Simulation summary

MnAs in Pnma; PBEsol; E_f -0.31 eV/atom; vs experiment: MnAs (P63/mmc): formation enthalpy -14 kcal/mol (298 K)
MgCdZn2O4 in #38, uniaxial strain ε = +0.8% along [010]; PET-OMat-S (machine-learned potential); average volume per atom 14.1 Å³/atom
Ga2AlSbAs2 in #156; PET-OMAD-S (machine-learned potential); elastic modulus C44 29.07 GPa
alpha-MoSi2 in I4/mmm, -1.5% biaxial strain in the (110) plane; PBE; strain perpendicular to the (110) plane 0.529 %
PbGeO2 in #8; HSEsol; calculated band gap 2.21 eV
KScTi2O6 in #123; PBE; average volume per atom 11.5 Å³/atom
corundum-type In2O3, under biaxial strain of +1% in the (10-10) plane; HSE06@PBE; calculated band gap 2.29 eV; vs experiment: unstrained In2O3 (corundum type, R-3c): band gap 3.0 eV (approximate)
HfZrN2 in #12, under biaxial strain of +1.6% in the (010) plane; PBEsol; a 10.77 Å; lattice constant b 3.159 Å; unit-cell parameter c 5.642 Å; theoretical density 10.46 g/cc; nearest-neighbor distance averaged over all atoms 2.253 Å; shortest Zr–neighbor distance in the first coordination shell 2.277 Å
Pb2Si3C2Ge3 in #160; SCAN (remark: doubtful: it includes the strain energy of another functional's geometry); E_f 0.53 eV/atom
hexagonal BN, uniaxial strain ε = +0.8% along [1-100]; GW (G0W0 from PBE); calculated band gap 5.03 eV; vs experiment: unstrained BN (hexagonal, P63/mmc): band gap 6.4 eV (approximate)
BaScO2I in #63; SevenNet-0 (machine-learned potential); average volume per atom 25.0 Å³/atom
Li2SbNbO6 in #148, uniaxial strain ε = -2% along [11-20]; PW91; calculated direct band gap 3.359 eV
AuVO2 in #166, under uniaxial strain of +2.25% in the [0001] direction, other dimensions fixed; PBE+D3(BJ); mean density of states in a window of roughly ±0.2 eV centred on EF 0.397 states/eV per atom; avg. Fermi velocity vF 3.121 10⁵ m/s; spin polarization around the Fermi energy 76.07 %; largest atomic spin magnetic moment 0.968 μ_B; strain energy 0.599 meV atom⁻¹; uniaxial normal stress (compression negative) 0.963 GPa
Sn3GeO8 in #12; vdW-DF2; E_f -1.52 eV/atom
YSc2In2N5 in Immm, +1.6% biaxial strain in the (001) plane, other dimensions held; PBE; nearest-neighbor distance averaged over all atoms 2.315 Å; shortest N–neighbor distance in the first coordination shell 2.254 Å; maximum first-shell N–neighbour separation r_max 2.424 Å
TiVFe2 in #123; LDA; mean density of states in a window of roughly ±0.2 eV centred on EF 1.057 states/eV per atom; avg. Fermi velocity vF 2.196 10⁵ m/s; spin polarization around the Fermi energy 42.59 %; largest atomic spin magnetic moment 0.320 μ_B